First-principles data

| Formula | Space group | Case | Method | Remark | Theoretical band-gap energy [eV] | lab value |
|---|---|---|---|---|---|---|
| ordered W0.5Mo0.5O3 | P2_1, no. 4 | - | HSE06@PBE | - | 2.88 | - |
| Si2N2O | Cmc2_1, no. 36 | +1.5% biaxial strain in the (010) plane | hybrid DFT (HSE06) | - | 6.17 | - |
| Cu2AgSb | F-43m, no. 216 | at 4 GPa | DFT-PBEsol | - | 0.00 | - |
| Al3PAsSb | Imm2 | on the lattice of Ga3PAsSb | DFT (LDA) | - | 0.95 | - |
| PbSi7C8 | P3m1 | - | DFT-PBEsol | doubtful: the gap is so narrow that the bands may be crossed or inverted | 0.04 | - |
| GeSnS4 | - | sheet | HSE06+D3(BJ) | - | 1.87 | - |
| ReV3S8 | Pmm2, no. 25 | - | PBE+D3(BJ) | - | 0.00 | - |
| oP10-CrB4 | - | - | DFT-PBE | - | 0.00 | - |
| ZrSrO3 | Pm-3m, no. 221 | on the lattice of SrTiO3 | DFT-PBE | - | 3.62 | - |
| TiSiO4 | F-43m | - | GW (G0W0 from PBE) | - | 7.10 | - |
| α-GeTe | R3m | +2% biaxial strain in the (0001) plane, other dimensions held | GW (G0W0 from PBE) | - | 0.61 | unstrained GeTe (R3m): optical gap = 0.5 eV |
| AlPtMo6 | Pm-3, no. 200 | +3% uniaxial strain along [110] | DFT-PBE | - | 0.00 | - |